{"formula": "Cs2PoBr5Cl", "sg": "I4mm", "xc": "r2SCAN+rVV10", "remark": "doubtful: it includes the strain energy of another functional's geometry", "formation energy per atom [eV/atom]": -1.56}
{"formula": "RbKLi2Se2", "sg": "P4mm", "xc": "r2SCAN+rVV10", "formation energy per atom [eV/atom]": -1.40}
{"formula": "NbTiC", "sg": "R3m", "xc": "SOGGA", "formation energy per atom [eV/atom]": -0.60}
{"formula": "Pt2HfSSe5", "sg": "P3m1", "xc": "HSE06+D3(BJ)", "remark": "doubtful: it includes the strain energy of another functional's geometry", "formation energy per atom [eV/atom]": -0.81}
{"formula": "Nb2TaZrGe2", "sg": "P4mm", "xc": "r²SCAN", "formation energy per atom [eV/atom]": -0.54}
{"formula": "Ca3SeSi2C", "sg": "Cmmm", "xc": "TPSS", "remark": "doubtful: it includes the strain energy of another functional's geometry", "formation energy per atom [eV/atom]": -0.56}
{"formula": "SnCdCu2SeTe3", "sg": "Cm", "xc": "HSE06", "formation energy per atom [eV/atom]": -0.38}
{"formula": "AuPtTi", "sg": "I4mm", "xc": "HSE06", "remark": "doubtful: it includes the strain energy of another functional's geometry", "formation energy per atom [eV/atom]": -0.82}
{"formula": "Ga3AlAs4", "sg": "Pmm2", "xc": "HSE06", "remark": "doubtful: it includes the strain energy of another functional's geometry", "formation energy per atom [eV/atom]": -0.51}
{"formula": "Li2NaAsBr6", "sg": "R-3", "xc": "PBEsol", "formation energy per atom [eV/atom]": -1.23}
{"formula": "Ru2Sc3Si", "sg": "P4/mmm", "xc": "HSE06", "formation energy per atom [eV/atom]": -0.80}
{"formula": "Pt4Ir5CoGd2", "sg": "Immm", "xc": "HSE06", "remark": "doubtful: the cell isn't fully relaxed", "formation energy per atom [eV/atom]": -0.56}